Calculated properties

* Ge$_4$Hf$_4$MoTa$_3$ (Pm): MACE-MPA-0 (machine-learned potential) volume per atom 18 Å3/atom
* Lu2CAt2 (P-3m1), sheet, 1 layer: LDA density of electronic states g(E) within roughly 0.2 eV on either side of the Fermi level 0.120 states/eV per atom
* Hf3Ti5C2N4 (P1): HISS theoretical E$_{gap}$ 0.0 eV
* AgAuS$_4$ (P2/c), As on the S site (site 1 of 2), 1/16 substitution: r2SCAN+D3(BJ) (remark: doubtful: it includes the strain energy of another functional's geometry) substitution energy E$_{sub}$ 0.7 eV
* BaGa$_2$Ni (R$\bar{3}$m), (10$\bar{1}$0) surface plane, 7.2 Å thick layer: HSE theoretical E$_{gap}$ 0.0 eV
* AlPd$_2$Y$_3$ (P4/mmm), (101) surface plane, 9.9 Å thick layer: r²SCAN electron work function 3.4 eV
* L12 InNi$_3$, Ge on the In site, 12.5% Ge doping: GGA-PBEsol density of electronic states g(E) within roughly 0.4 eV on either side of the Fermi level 1.103 states/eV per atom, near-E$_F$ spin polarization -26.07 %, net magnetic moment of the simulation cell (spin only) 5.004 μ_B, maximum site-projected spin moment 0.243 μ_B
* NiAs-type AlP (P6$_3$/mmc), Fe on the Al site, 1/18 substitution: GGA-PBEsol density of electronic states g(E) within roughly 0.4 eV on either side of the Fermi level 0.271 states/eV per atom, near-E$_F$ spin polarization -16.27 %, net magnetic moment of the simulation cell (spin only) 0.797 μ_B, maximum site-projected spin moment 0.671 μ_B